First-principles data

* α-quartz silica, complex of B at the Si position and F at the O position, charge -1, spin 1/2, about C1 symmetry, nucleus: Si with 3 O at 1.65 Å, with the most spin: PBEsol on HSE06 geometries (remark: this charge is never the stable one; the isotropic part lacks core polarization) isotropic ²⁹Si hyperfine coupling a -1483 MHz, axial ²⁹Si hyperfine coupling b (A∥ = a + 2b) -50.5 MHz
* diamond-cubic Ge (Fd-3m), B on Ge's site, charge -1: PBEsol (partly with r2SCAN force constants) + T-matrix (remark: not checked against measurements; from a small supercell, whose images affect the defect strongly; the host's gap nearly or wholly closes in this functional) resonant phonon-scattering frequency 3.5 THz
* amorphous indium gallium zinc oxide with an atomic ratio of In:Ga:Zn = 1:1:4, Zn atom (bonded to 3 O and 1 H; to 4 O without the defect; 2.02 Å from the defect) at an O vacancy holding one H (charge +1; as H on metal; the missing O was bonded to 4 Zn; nearest metals Zn at 2.0 Å, Zn at 2.0 Å, Zn at 2.0 Å, Zn at 3.0 Å and Zn at 3.4 Å): LAK on r2SCAN geometries (remark: such values missed their lab check; a learned potential made the glass) quadrupole coupling C_Q of ⁶⁷Zn 38.0 MHz
* the gas-phase ion-pair formation e⁻ + NEt → C2H5⁻ + N⁺ + e⁻, parent molecule: ethylnitrene: B2GP-PLYP-D3(BJ)//ωB97X-D3(BJ) (remark: not checked against measurements) thermochemical threshold energy at 0 K 17.88 eV
* NiAl(110) with 1.1 Br per nm² on its terrace, etch step *AlBr + *Br → AlBr2(g) (the Al is an adatom, and takes Br from the terrace), 0.92 nm² cell: rev-vdW-DF2//r2SCAN+rVV10 (remark: not checked against measurements; a higher saddle may lie on the way) activation barrier 0.10 eV, reverse barrier (from the adsorbed products) 0.32 eV
* (110) surface of polar orthorhombic (Pmn21) HfO2, with water at a chemical potential of -1.0 eV from a free molecule's energy at 0 K, lowest termination found: r2SCAN+rVV10 (remark: not checked against measurements) water coverage 8.6 H2O per nm²
* one CH4 molecule on free-standing monolayer h-BN with a triangular nine-atom hole (six B and three N) whose 9 rim atoms each carry one H: transition-state theory on r2SCAN+rVV10 (remark: not checked against measurements; rough, by a factor of ten or more; no tunnelling) log10 of the rate of crossing the barrier through the sheet in s⁻¹ (per opening, from the gas at 1 bar, 25 °C) 5.1, log10 of the prefactor for crossing the barrier through the sheet in s⁻¹ (per opening, from the gas at 1 bar, 25 °C) 5.5, log10 of the rate of crossing the barrier through the sheet in s⁻¹ (per opening, from the gas at 1 bar, 400 °C) 6.1, log10 of the prefactor for crossing the barrier through the sheet in s⁻¹ (per opening, from the gas at 1 bar, 400 °C) 6.3
* hydroxylated bixbyite In2O3(111) with 3.4 bridging OH/nm², reaction O-H* + HfCl4 → O-HfCl3* + HCl (first ligand exchange), lateral cell area of 1.78 nm²: HSE06-D3(BJ)//r2SCAN+rVV10 (remark: not checked against measurements) adsorption energy before reaction (negative if bound) -2.94 eV, reaction energy (from the separated reactants to the separated products, at the best site found) -1.50 eV
* ZnBr_ads + H_ads → Zn_ads + HBr_ads on the (110) surface of tungsten: rev-vdW-DF2 (remark: this method missed its lab check; a lower path, on which other bonds change too, may exist; no saddle, and the path may rise further) energy of the proposed path's top above the separately adsorbed reactants 2.08 eV
* bare, unpassivated (110) RuAl, Cl atom (bonded to Al and 2 Ru of the surface) of reacted HCl (split into Cl (on Al and Ru) and H (on Ru)), coverage = 1.00/nm2: r2SCAN ΔSCF on r2SCAN+rVV10 geometries (remark: not checked against measurements; other products may be lower) core-level Cl 2p3/2 binding-energy shift (relative to Cl bonded to H in gaseous HCl, after adding the adsorbate-free surface's work function) -3.85 eV, initial-state part of the Cl 2p3/2 shift (relative to Cl bonded to H in gaseous HCl, after adding the adsorbate-free surface's work function) 0.53 eV, final-state (screening) part of the Cl 2p3/2 shift (relative to Cl bonded to H in gaseous HCl, after adding the adsorbate-free surface's work function) -4.38 eV
* SiC (P63mc), double Shockley stacking fault (6,2) on (0001), 4H polytype, Zhdanov numbers counted towards the Si face, under 2% compressive biaxial strain in the plane: LDA on r2SCAN geometries step in an electron's potential energy across the fault (going towards the cation face) -0.208 eV
* amorphous indium gallium zinc oxide with an atomic ratio of In:Ga:Zn = 2:1:3, melt-quench model no. 2, without defects: HSE06 ΔSCF on r2SCAN geometries (remark: such values missed their lab check; a learned potential made the glass) change in the mean binding-energy difference O 1s less In 3d (relative to crystalline In2O3) -0.03 eV, change in the mean binding-energy difference O 1s less Ga 2p (relative to crystalline β-Ga2O3) -0.36 eV, change in the mean binding-energy difference O 1s less Zn 2p (relative to crystalline ZnO) -0.30 eV
* gas-phase reaction CH3N(CH3)CHO → HN(CH3)2 + CO: CCSD(T)//PBE0-D3(BJ) (remark: not checked against measurements) reaction enthalpy at 298 K 60.2 kJ/mol
* clean p(2×2)-reconstructed Si0.5Ge0.5(100) surface with asymmetric dimers, Cl atom (bonded to Si of the surface) of reacted SiHCl3 (split into Cl2HSi (on Ge) and Cl (on Si)), coverage = 0.82/nm2: PBEsol ΔSCF on r2SCAN+rVV10 geometries (remark: not checked against measurements; one random arrangement of the alloy; other products may be lower) core-level Cl 2p3/2 binding-energy shift (relative to Cl bonded to Si in gaseous SiHCl3) -2.74 eV
* Pca2₁ HfO2 with Gd on 3.12% and Nb on 3.12% of the cation sites, zero pressure, single Hf30GdNbO64 SQS realization, lowest switching path found with all atoms free to move independently, 32 f.u.: DFT-LDA (remark: not checked against measurements) switching barrier 57.2 meV per formula unit
* isolated Re⁰–Pt⁰ atom pair, lowest electronic state found, relative to the separated-atom limit: scalar-relativistic Hartree-Fock (remark: not checked against measurements; lacks spin-orbit coupling, which matters here) interaction energy (1.1 Å apart) 188.8 eV, interaction energy (1.2 Å apart) 117.6 eV, interaction energy (1.3 Å apart) 73.69 eV, interaction energy (1.4 Å apart) 46.78 eV, interaction energy (1.5 Å apart) 30.03 eV, interaction energy (1.6 Å apart) 19.60 eV
* amorphous indium gallium zinc oxide with an atomic ratio of In:Ga:Zn = 3:1:2, In atom (neighbours O at 2.04, 2.05, 2.10, 2.21 and 2.30 Å; nearest metal In at 3.06 Å; 2.0 Å from the defect) at an O vacancy (charge +2; the missing O was bonded to 4 In; nearest metals In at 2.0 Å, In at 2.3 Å, In at 2.4 Å, In at 2.4 Å and Ga at 3.3 Å): r²SCAN (remark: such values missed their lab check, which had only other elements; a learned potential made the glass; includes a lasting rearrangement of the glass) quadrupole coupling C_Q of ¹¹⁵In -200 MHz, field-gradient asymmetry η 0.17
* Ru (0001), bare, reaction Ru(EtCp)2 → C14H17Ru* + H* (by C-H scission; Ru(EtCp)2 = bis(ethylcyclopentadienyl)ruthenium) at a full inhibitor layer of iodoethane (bound by EtI → C2H4* + I* + ½ H2; 2.5 per nm²), less one molecule per cell,, slab cell with a surface area of 1.57 nm²: r2SCAN+rVV10 Bader charge of the reacting Ru atom at the transition state 0.06 e, Bader charge of the reacting C atom at the transition state -0.29 e, Bader charge of the reacting H atom at the transition state 0.00 e
* subsurface interstitial F under the Al-terminated γ-TiAl(110) surface, indices of the four-atom cell, 1.5 F atoms/nm², most stable site 2.15 to 5 Å deep: BEEF-vdW on rescaled rev-vdW-DF2 geometries (remark: the same calculation in rev-vdW-DF2 missed its lab check on pure metals) absorption energy (F taken from gaseous HF minus ½ H2, negative if exothermic) 1.08 eV, energy relative to F on the surface 2.63 eV
* Ti2InN MAX phase, r2SCAN-optimized geometry: PBEsol + Boltzmann transport with a constant mean free path (remark: the same calculation in r2SCAN missed its lab check) ordinary weak-field Hall coefficient at 295 K (negative if electron-like) (field along a) -3.73 ×10⁻¹⁰ m³/C, ordinary weak-field Hall coefficient at 295 K (negative if electron-like) (field along c) -3.71 ×10⁻¹⁰ m³/C, ordinary weak-field Hall coefficient at 295 K (negative if electron-like) (averaged over directions) -3.72 ×10⁻¹⁰ m³/C
* gas-phase reaction CH3CH(CH3)NH2 → CH3CHCH3 + NH2: rev-vdW-DF2//PBE0-D3(BJ) (remark: not checked against measurements) reaction enthalpy at 298 K 352.0 kJ/mol
* Ta_Mo defect 2.4 Å beneath the Si-terminated hexagonal MoSi2(10-11) surface: r2SCAN+rVV10 on rescaled rev-vdW-DF2 geometries (remark: the same calculation in rev-vdW-DF2 missed its lab check on pure metals) substitution energy (Ta taken from solid Ta, Mo returned to solid Mo) 0.30 eV, segregation energy (from the like site 4.6 Å deep, negative if this site is favored) 0.21 eV
* amorphous InGaZnO4, O atom (bonded to 2 In, 1 Ga and 1 Zn; 3.87 Å from the defect) at an O vacancy holding one H (charge +1; as H on metal; the missing O was bonded to 1 In, 1 Ga and 1 Zn; nearest metals In at 1.9 Å, Ga at 2.3 Å, Zn at 2.4 Å, In at 2.8 Å and In at 3.4 Å): r²SCAN (remark: such values missed their lab check; a learned potential made the glass) quadrupole coupling C_Q of ¹⁷O -2.30 MHz, field-gradient asymmetry η 0.53
* amorphous Al2O3 layer contacted on both sides by Pt(111), model's 4 Al atoms bonded to three O and two Pt in the amorphous Al2O3 in a stack: PBEsol on r2SCAN geometries (remark: atoms' shifts narrowly missed their lab check; one small model of the interface; the shift's zero is unsure by a few tenths of an eV; the frozen core made Al's shifts 12% off in test molecules) mean initial-state Al 2p binding-energy shift (relative to the mean line 3 to 5.5 Å from the metal in the amorphous Al2O3) 0.05 eV, lowest initial-state Al 2p binding-energy shift (relative to the mean line 3 to 5.5 Å from the metal in the amorphous Al2O3) -0.26 eV, highest initial-state Al 2p binding-energy shift (relative to the mean line 3 to 5.5 Å from the metal in the amorphous Al2O3) 0.43 eV
* TaAs (tantalum arsenide) (I4_1md), isolated [100] nanowire with a diameter of 1.24 nm, made, modeled as a periodic Ta12As12 cell of 24 atoms: PBEsol on rescaled r2SCAN geometries (remark: partly reconstructed from the ideal cut; its moments gain little, and may vanish with more k-points) density of states at the Fermi level 0.723 states/(eV atom)
* ZrO2 in the tetragonal P42/nmc structure with Gd replacing 6.25% of the cations, charge-balanced by vacancies on 1.56% of the O sites, epitaxially strained to the (111) plane of the polar phase at -3% biaxial strain, in its own lowest-energy orientation, single Zr30Gd2O63 SQS: r2SCAN+rVV10 (remark: the tetragonal cell is distorted, and is tetragonal only on average) effective coordination number of Gd 7.6, mean bond length of Gd 2.345 Å, effective coordination number of Zr 6.4, mean bond length of Zr 2.134 Å, effective coordination number of O 3.3, mean bond length of O 2.144 Å
* NH3 on clean Ta(110), adsorbed as the whole molecule, 0.81 per square nanometre: r2SCAN+rVV10 net Bader charge on the adsorbate 0.04 e, work function change on adsorption -0.79 eV
* gaseous RhH(PF3)2, name: hydridobis(trifluorophosphine)rhodium: ωB97M-V without VV10//ωB97X-D3(BJ) dipole moment 1.77 D
* wurtzite GaN (P63mc), Sc on Ga's site, in its lowest form at each charge: HSE (remark: not checked against measurements) lowest principal value of the elastic dipole (positive if it expands the crystal) (charge 0) 5.1 eV, middle principal value of the elastic dipole (positive if it expands the crystal) (charge 0) 7.9 eV, highest principal value of the elastic dipole (positive if it expands the crystal) (charge 0) 7.9 eV
* W(NtBu)2(NMe2)2 adsorbed on hydroxylated α-Al2O3(0001), with 15.3 bridging OH per nm², coverage 0.73 per nm², intact: RPBE-D3//r2SCAN+rVV10 (remark: not checked against measurements) adsorption energy (negative if bound) -1.16 eV
* pristine (100) surface of TiN, reaction CH3S* → CH3* + S* at a full inhibitor layer of methanethiol (bound by MeSH → CH3S* + ½ H2; 6.2 per nm²), slab cell with a surface area of 1.78 nm²: transition-state theory on r2SCAN+rVV10 (remark: this method missed its lab check on layers' densities and losses; the product can fall back, so it assumes a further step that takes 1 s; the products may lie far above their lowest places) log10 of the net rate per site in s⁻¹, ignoring competing reactions (150 °C) -11.0, log10 of the net rate per site in s⁻¹, ignoring competing reactions (250 °C) -8.9, log10 of the net rate per site in s⁻¹, ignoring competing reactions (350 °C) -7.5, log10 of the net rate per site in s⁻¹, ignoring competing reactions (450 °C) -6.5
* *AlCl3F → *AlCl2F + *Cl on Al3Ta(110) (Al-terminated): harmonic transition-state theory on rev-vdW-DF2 (remark: this method missed its lab check on barriers) log10 of the forward rate constant in s⁻¹ (200 °C) 12.3, log10 of the forward rate constant in s⁻¹ (300 °C) 12.3, log10 of the forward rate constant in s⁻¹ (400 °C) 12.3, log10 of the backward rate constant in s⁻¹ (300 °C, per site at unit coverages) 10.8